Task: estimate the r²SCAN result for Ru2CrGa [Fm-3m].
Answer: Ga 4p PDOS per atom integrated over occupied states 2.2 and normalized first moment of the occupied Ga 4p projected density of states about E_F -3.52 eV

Task: estimate the r²SCAN result for Co8Pd [I4/mmm].
Answer: electronic density of states at the Fermi level N(E_F) 0.69 per eV per atom

Q: What does r²SCAN give for MgPdPtCu [F-43m]?
A: The Pd 4d PDOS per atom integrated over occupied states is 9.6, the normalized first moment of the occupied Pd 4d projected density of states about E_F is -2.94 eV, the Pt 5d PDOS per atom integrated over occupied states is 9.4, the normalized first moment of the occupied Pt 5d projected density of states about E_F is -3.05 eV, the Cu 3d PDOS per atom integrated over occupied states is 9.8 and the normalized first moment of the occupied Cu 3d projected density of states about E_F is -2.23 eV.

Task: estimate the r²SCAN result for La4PdIn [F-43m].
Answer: saturation magnetisation μ_0M_s 0.067 T and spin polarisation at the Fermi level 18 %

Q: What does r²SCAN give for Sc3Pd12Al [P4/mmm]?
A: The unscreened intraband plasma energy is 3.98 eV, the smallest eigenvalue of the unscreened plasma frequency tensor is 3.41 eV, the lowest plasmon energy ħω_pl is 9.08 eV, the fraction of incident sunlight absorbed by an opaque specimen is 44 %, the luminous transmittance of a 10 nm thick film is 12 % and the hyperbolic window width is 0.00 eV.

Task: estimate the r²SCAN result for Sc4C2F [R-3m].
Answer: carbon electric field gradient (V_zz) 0.69 ×10²¹ V/m², EFG asymmetry parameter η at the C site 0.00, fluorine electric field gradient (V_zz) -1.38 ×10²¹ V/m² and EFG asymmetry parameter η at the F site 0.00

Task: estimate the r²SCAN result for Mn3NiRh12 [P4/mmm].
Answer: Mn 3d PDOS per atom integrated over occupied states 5.5, normalized first moment of the occupied Mn 3d projected density of states about E_F -2.86 eV, Ni 3d PDOS per atom integrated over occupied states 8.7, normalized first moment of the occupied Ni 3d projected density of states about E_F -2.34 eV, Rh 4d PDOS per atom integrated over occupied states 8.2 and normalized first moment of the occupied Rh 4d projected density of states about E_F -2.89 eV

Task: estimate the r²SCAN+rVV10 shifted to the HSE06 gap result for Tl2UTe2Br2 [P-1].
Answer: calculated onset energy in excess of the band gap E_g 0.05 eV, direct absorption onset at α = 10 μm⁻¹ 2.32 eV, direct-transition absorption coefficient α(589 nm) 3.3 per μm and ideal PCE at 0.5 μm absorber thickness (direct transitions only) 29.9 %

Q: What does r²SCAN give for Pr2HfS5 [Pnma]?
A: The elastic modulus c44 is 59.7 GPa, the elastic modulus c55 is 33.9 GPa and the elastic modulus c66 is 55.2 GPa.

Q: What does r²SCAN give for ScZrMnCo3 [R3m]?
A: The CIE L* is 81, the CIELAB a* (+ red, − green) is -1, the color parameter b* is 2 and the CIELAB chroma is 2.

Task: estimate the r²SCAN result for Ca2Pd7P4 [Pmn21].
Answer: resistivity–mean free path product along the worst axis 35.5 ×10⁻¹⁶ Ω m²

Q: What does r²SCAN give for Ba2MnPoO6 [Fm-3m]?
A: The Curie–Weiss θ is -130 K.

Task: estimate the r²SCAN result for Tl2AgCu2F7 [I4/mmm].
Answer: volume per atom 14.8 Å^3/atom

Q: What does r²SCAN+rVV10 give for Tl3BiPo [P21/m]?
A: The average QTAIM atomic volume of Tl is 31.6 Å^3, the average QTAIM atomic volume of Bi is 36.0 Å^3 and the average QTAIM atomic volume of Po is 41.7 Å^3.

Task: estimate the r²SCAN shifted to the HSE06 gap result for Na3Li2ReO6 [C2/m].
Answer: refractive index extrapolated to infinite wavelength 2.07, electronic part of the relative permittivity (ε_el) 4.28, n at 589 nm 2.17, long-wavelength refractive-index anisotropy 0.051, Δn at 589 nm 0.065 and V-number 14

Q: What does r²SCAN give for CrMn3Co4 [I4/mmm]?
A: The average QTAIM atomic volume of Cr is 10.6 Å^3, the average QTAIM atomic volume of Mn is 11.0 Å^3 and the average QTAIM atomic volume of Co is 12.9 Å^3.

Q: What does r²SCAN give for LaYAgAu [F-43m]?
A: The real part of the dielectric function at 633 nm is -3.7 and the optical dielectric constant (imaginary part, 633 nm) is 8.3.

Q: What does r²SCAN give for Ba3AlSn2O9 [P-3m1]?
A: The saturation magnetisation μ_0M_s is 0.058 T and the spin polarisation at the Fermi level is -94 %.

Task: estimate the r²SCAN+rVV10 result for CoOs(NH3)6(SCN)6 [P-1].
Answer: average partial charge on cobalt by Bader partitioning 1.31 e, average partial charge on osmium by Bader partitioning 0.87 e, average partial charge on carbon by Bader partitioning 0.60 e, average partial charge on nitrogen by Bader partitioning -1.24 e, average partial charge on hydrogen by Bader partitioning 0.44 e and average partial charge on sulfur by Bader partitioning 0.19 e

Task: estimate the r²SCAN result for Sc2MgPd4Al [R-3m] (remark: metallic, and in good metals electrons carry most of the heat).
Answer: B/G ratio 3.13, longitudinal wave velocity 4.98 km/s, v_t 2.36 km/s, Debye velocity 2.65 km/s, θ_Debye 311 K and minimum phonon thermal conductivity 0.84 W/m·K

Task: estimate the r²SCAN result for SrRhZnIn [R3m].
Answer: CIE L* 84, CIELAB a* (+ red, − green) -1, color parameter b* 4 and CIELAB chroma 5

Task: estimate the r²SCAN result for Ba4AgTi3O12 [Im-3m].
Answer: EFG asymmetry parameter η at the Ti site 0.00, magnitude of e²qQ/h at the Ti site 1.70 MHz and highest Ti NQR frequency 0.363 MHz

Q: What does r²SCAN give for Zr2PdSb3 [P-4m2]?
A: The average partial charge on zirconium by Bader partitioning is 1.52 e, the average partial charge on palladium by Bader partitioning is -0.67 e and the average partial charge on antimony by Bader partitioning is -0.79 e.

Task: estimate the r²SCAN result for AgNiTe2 [R-3m].
Answer: spectral reflectance R(λ) at 450 nm 47 %, spectral reflectance R(λ) at 550 nm 49 %, spectral reflectance R(λ) at 633 nm 61 % and spectral reflectance R(λ) at 650 nm 62 %